Simulation summary

Q: What does LAK + Boltzmann transport with a constant mean free path give for PdBaGe3 [I4mm] (r2SCAN structure) (remark: the same calculation in r2SCAN missed its lab check; the mean Hall coefficient's sign depends on the scattering that is assumed)?
A: The ordinary weak-field Hall coefficient at 295 K (negative if electron-like) (field along a) is -1.26 ×10⁻¹⁰ m³/C, the ordinary weak-field Hall coefficient at 295 K (negative if electron-like) (field along c) is 1.31 ×10⁻¹⁰ m³/C and the ordinary weak-field Hall coefficient at 295 K (negative if electron-like) (averaged over directions) is -0.405 ×10⁻¹⁰ m³/C.

Q: What does B2GP-PLYP-D3(BJ)//ωB97X-D3(BJ) give for the gas-phase dissociative electron attachment e⁻ + AlH2Et → AlH2 + C2H5⁻ (remark: not checked against measurements)?
A: The thermochemical threshold energy at 0 K is 3.52 eV.

Q: What does r²SCAN+rVV10 give for an isolated slab with 6 metal-atom layers built from bulk P42/nmc HfO2 in the (001) orientation (indexed on a 3.6 × 3.6 × 5.2 Å cell, with 1 NH3 taken up on each face per 25 Å² cell) (remark: not checked against measurements; the film left that phase as it relaxed, and what it became depends on the search)?
A: The mean bond length in cation layer 1 (counted from the surface, mean of both faces) is 2.105 Å, the mean bond length in cation layer 2 (counted from the surface, mean of both faces) is 2.107 Å and the mean bond length in cation layer 3 (counted from the surface, mean of both faces) is 2.108 Å.

Q: What does DFT-LDA give for antipolar orthorhombic (Pbca) Hf0.5Zr0.5O2 with Ce on 6.25% of the cation sites (clamped to the polar phase's (001) plane at +1% biaxial strain, in its own lowest orientation, one quasi-random Hf15Zr15Ce2O64 cell) (remark: not checked against measurements)?
A: The shortest edge of the pseudocubic cell is 4.959 Å, the middle edge of the pseudocubic cell is 5.075 Å and the longest edge of the pseudocubic cell is 5.267 Å.

Task: estimate the ωB97X-D3(BJ) result for the gas-phase reaction HfCpCl3 + Si(NH2)4 → Hf(NHSi(NH2)3)CpCl2 + HCl (second reactant: a molecular model of an amino group; surface modeled: silicon nitride) (remark: another of the model's groups binds in the highest saddle, which may lie too low).
Answer: activation entropy at 298 K and 1 bar (from separated reactants, singlet path) -206.5 J/(mol K) and zero-point contribution to the activation enthalpy (from separated reactants, singlet path) -2.5 kJ/mol

Q: What does ωB97X-D3(BJ) give for gaseous TiCl3(NEtMe)⁺ (doublet, cation of: trichloro(ethylmethylamido)titanium) (remark: the ion is at best metastable)?
A: The zero-point energy is 3.120 eV.

Task: estimate the ωB97M-V//ωB97X-D3(BJ) result for cleavage of the SiF3–Cl bond in gas-phase SiF3Cl (remark: not checked against measurements).
Answer: bond dissociation energy at 0 K 5.10 eV

Task: estimate the scalar-relativistic r²SCAN result for a free pair of neutral sodium and cadmium atoms (lowest electronic state found, head-on collision, by centre-of-mass energy) (remark: not checked against measurements).
Answer: distance of closest approach (at 1 eV) 2.237 Å, distance of closest approach (at 3 eV) 1.921 Å, distance of closest approach (at 10 eV) 1.559 Å, distance of closest approach (at 30 eV) 1.269 Å, distance of closest approach (at 100 eV) 0.990 Å and distance of closest approach (at 300 eV) 0.735 Å

Task: estimate the r2SCAN meta-GGA result for LiTaO3 [R3c] (LiNbO3-type structure, in tension along [0001], other stresses relaxed) (remark: past the first instability in r2SCAN).
Answer: lowest phonon frequency (over a small supercell's wavevectors without the translations, negative if imaginary, at 15% tensile strain) 2.39 THz and lowest phonon frequency (over a small supercell's wavevectors without the translations, negative if imaginary, at 17.5% tensile strain) 1.85 THz

Q: What does HSE06 (partly with r²SCAN force constants) + T-matrix and Boltzmann transport give for a Cr-for-B substitution in zinc-blende boron nitride (charge +1, 2 unpaired electrons, no free-carrier scattering, 1e20 defects/cm³) (remark: the same calculation in r2SCAN missed its lab check on dopants that give free carriers; the defect's scattering is probably a little low; leaves out scattering by the defect's spin or reorientation; from a small supercell, whose images affect the defect strongly)?
A: The mean phonon-defect scattering rate from the force-constant change alone (3 THz) is 0.21 ns⁻¹, the mean phonon-defect scattering rate from the force-constant change alone (4 THz) is 0.70 ns⁻¹, the mean phonon-defect scattering rate from the force-constant change alone (6 THz) is 4.6 ns⁻¹, the mean phonon-defect scattering rate from the force-constant change alone (8 THz) is 23 ns⁻¹, the mean phonon-defect scattering rate from the force-constant change alone (12 THz) is 240 ns⁻¹ and the mean phonon-defect scattering rate from the force-constant change alone (16 THz) is 120 ns⁻¹.

Q: What does binary-encounter-Bethe (BEB) theory on Hartree-Fock orbitals with an ωB97M-V threshold give for gaseous GeMeF3 (name: trifluoro(methyl)germane) (remark: not checked against measurements)?
A: The total electron-impact ionization cross section at 15 eV is 0.114 Å², the total electron-impact ionization cross section at 20 eV is 0.965 Å², the total electron-impact ionization cross section at 30 eV is 3.49 Å², the total electron-impact ionization cross section at 50 eV is 6.19 Å², the total electron-impact ionization cross section at 70 eV is 7.24 Å² and the total electron-impact ionization cross section at 100 eV is 7.64 Å².

Q: What does RPBE//rev-vdW-DF2 give for the reaction Ir(cyclo[CCH2CH2CHCHCH2CH2CH])(Cp)* → Ir(Cp)* + cyclo[CCH2CH2CHCHCH2CH2CH]* on Ir(111) (remark: this method puts whole depositions too far uphill)?
A: The reaction energy (each species adsorbed separately) is -0.21 eV.

Q: What does RPBE give for a Co-for-Ni substitution in Al3Ni2 [P-3m1] (remark: not checked against measurements)?
A: The formation energy relative to that of Co's most stable site (extreme Ni-rich limit, where a native defect costs no energy) is 0.12 eV, the formation energy relative to that of Co's most stable site (extreme Al-rich limit, where a native defect costs no energy) is 0.00 eV and the formation energy relative to that of Co's most stable site (chemical potentials midway between their two extremes) is 0.00 eV.

Task: estimate the rev-vdW-DF2 result for AlBrCl surface species on an Al3Ta(110) slab with aluminum termination (remark: this method missed its lab check).
Answer: formation energy (against Al(s), HBr(g), HCl(g) and H2(g)) -3.29 eV

Task: estimate the RPBE at r²SCAN's lattice result for a defect pair of an In-for-Ga substitution and H at an interstitial site in α-gallium(III) nitride (charge +1, Cs symmetry).
Answer: bond length H-N (at the defect) 1.036 Å and distance H···N (to the nearest acceptor that the defect's H faces) 2.219 Å

Q: What does r²SCAN-D4//ωB97X-D3(BJ) give for the gas-phase dissociative electron attachment e⁻ + AsMe2(SMe) → AsMe(SMe)⁻ + CH3 (remark: not checked against measurements)?
A: The thermochemical threshold energy at 0 K is 1.27 eV.

Q: What does transition-state theory on HSE06-D3(BJ)//r²SCAN+rVV10 give for the reaction GeH4(g) → GeH3* + H* (dissociative adsorption) at the two atoms of one dimer (bare Ge and bare Ge) on clean Si(001)-2×1 with its outermost two layers replaced by Ge (2.36 nm² cell) (remark: r2SCAN+rVV10 missed its lab check on barriers)?
A: The log10 of the rate of crossing the barrier in s⁻¹ (from the gas at 1 Torr, per free site, 400 °C) is 0.7, the log10 of the rate of crossing the barrier in s⁻¹ (from the gas at 1 Torr, per free site, 600 °C) is 1.3, the log10 of the rate of crossing the barrier in s⁻¹ (from the gas at 1 Torr, per free site, 800 °C) is 1.7, the log10 of the rate of crossing the barrier in s⁻¹ (from the gas at 1 Torr, per free site, 1000 °C) is 2.1, the log10 of the rate constant of crossing the barrier in s⁻¹ (from the adsorbed state, 400 °C) is 6.8 and the log10 of the rate constant of crossing the barrier in s⁻¹ (from the adsorbed state, 600 °C) is 8.0.

Task: estimate the RPBE//rev-vdW-DF2 result for Al(N(CH3)3) adsorbed on Ru(0001) (remark: the same calculation in rev-vdW-DF2 missed its lab check).
Answer: formation energy (against Al(s), CH4(g), NH3(g) and H2(g)) 1.65 eV

Task: estimate the ωB97M-V/SMD//B3LYP-D4 result for Si–H bond cleavage in the silicon cluster model SiH2(SiH3)-H by OH⁻ in aqueous solution (3 further explicit waters, etchant at 1 mol/L, associative path) (remark: this method missed its lab check; the change with temperature is unreliable).
Answer: Gibbs energy barrier at 80 °C (largest rise from the reactants or any minimum reached first) 74.6 kJ/mol and log10 of the Eyring rate per bond in s⁻¹ (80 °C, 1 mol/L of etchant) 1.8

Q: What does DFT (PBEsol) give for diffusion of the interstitial O along the Σ3 (112)[1-10] symmetric tilt grain boundary in L12 Al3Sc (remark: not checked against measurements)?
A: The segregation energy from the same defect in bulk Al3Sc (negative if bound) is -1.12 eV.

Task: estimate the ωB97M-V//ωB97X-D3(BJ) result for the gas-phase dissociative electron attachment e⁻ + HOCH2CH2OH → HOCH2CH2O⁻ + H (parent molecule: ethylene glycol) (remark: not checked against measurements).
Answer: thermochemical threshold energy at 0 K 2.21 eV

Task: estimate the r²SCAN-D4//ωB97X-D3(BJ) result for the gas-phase dissociative ionization e⁻ + SnH(vinyl) → SnH⁺ + C2H3 + 2 e⁻ (remark: not checked against measurements).
Answer: thermochemical threshold energy at 0 K 9.99 eV

Q: What does HSE06 on r²SCAN geometries give for an O atom (bonded to 1 In, 1 Ga and 1 Zn; 3.15 Å from the defect) at an O vacancy (charge +2; the missing O was bonded to 2 Ga and 1 Zn; nearest metals Ga at 2.3 Å, Zn at 2.4 Å, Ga at 2.4 Å, Ga at 3.1 Å and In at 3.5 Å) in amorphous InGaZnO4 (remark: such values missed their lab check; a learned potential made the glass)?
A: The quadrupole coupling C_Q of ¹⁷O is 4.59 MHz.

Q: What does RPBE on r²SCAN geometries give for an Rh atom occupying an Ta site in amorphous TaC (mean over sites) (remark: not checked against measurements; a learned potential made the glass)?
A: The substitution energy (against bulk Rh and bulk Ta) is 1.48 eV.